DFT results

## AlN:As (wurtzite, 2.08% of anion sites substituted), relaxed lattice, Al48N47As simulation cell, single ferroelectric domain
PBEsol results
remark: not checked against measurements
elastic constant C11: 365 GPa
elastic constant C12: 134 GPa
elastic constant C13: 104 GPa
elastic constant C33: 343 GPa
elastic constant C44: 107 GPa

## wurtzite Zn0.67Mg0.33O with Si on 4.17% of the cation sites and compensating vacancies on 4.17% of the cation sites, stress-free, one quasi-random Zn28Mg16Si2O48 cell, single domain
r²SCAN+rVV10 results
remark: not checked against measurements
elastic constant C11: 187 GPa
elastic constant C12: 109 GPa
elastic constant C13: 92 GPa
elastic constant C33: 160 GPa
elastic constant C44: 41 GPa

## Y,F-codoped polar orthorhombic HfO2 (Pca2₁) with Y on 3.12% of cation sites and F on 1.56% of anion sites, zero stress, single Hf31YO63F SQS, single domain, axis 1 ∥ long axis, axis 3 ∥ P (fluorite reference)
r²SCAN results
remark: not checked against measurements
elastic constant C11: 381 GPa
elastic constant C22: 411 GPa
elastic constant C33: 404 GPa
elastic constant C23: 133 GPa
elastic constant C13: 110 GPa
elastic constant C12: 146 GPa

## polar orthorhombic (Pca21) ZrO2 with C on 1.56% of the anion sites and compensating vacancies on 1.56% of the O sites, stress-free, Zr32CO62 cell, single domain, axis 1 the long one and 3 along the polarization as counted from fluorite
r²SCAN+rVV10 results
remark: not checked against measurements
elastic constant C11: 360 GPa
elastic constant C22: 402 GPa
elastic constant C33: 399 GPa
elastic constant C23: 136 GPa
elastic constant C13: 114 GPa
elastic constant C12: 144 GPa

## Pca2₁ Hf0.5Zr0.5O2 with Mg on 6.25% and Ta on 12.5% of the cation sites, zero stress, single Hf13Zr13Ta4Mg2O64 SQS, single domain, axis 1 ∥ long axis, axis 3 ∥ P (fluorite reference)
PBEsol results
remark: not checked against measurements
elastic constant C11: 346 GPa
elastic constant C22: 371 GPa
elastic constant C33: 365 GPa
elastic constant C23: 121 GPa
elastic constant C13: 100 GPa
elastic constant C12: 135 GPa

## Pca2₁ Hf0.5Zr0.5O2 with Y on 9.38% and V on 9.38% of the cation sites, zero stress, single Hf13Zr13Y3V3O64 SQS, single domain, axis 1 ∥ long axis, axis 3 ∥ P (fluorite reference)
HSE06 results
remark: not checked against measurements; the polar phase is strongly distorted
elastic constant C11: 210 GPa
elastic constant C22: 336 GPa
elastic constant C33: 354 GPa
elastic constant C23: 123 GPa
elastic constant C13: 61 GPa
elastic constant C12: 82 GPa

## Cd-substituted wurtzite ZnS (50% cation-site substitution), zero pressure, one Zn24Cd24S48 SQS, single-domain state
r²SCAN results
remark: not checked against measurements
elastic constant C11: 101 GPa
elastic constant C12: 55 GPa
elastic constant C13: 45 GPa
elastic constant C33: 116 GPa
elastic constant C44: 21 GPa

## wurtzite ZnO with Cd on 8.33% of the cation sites, (0001) film at -3% biaxial strain, one quasi-random Zn44Cd4O48 cell, single domain
r²SCAN+rVV10 results
remark: not checked against measurements
elastic constant C11: 203 GPa
elastic constant C12: 137 GPa
elastic constant C13: 131 GPa
elastic constant C33: 275 GPa
elastic constant C44: 27 GPa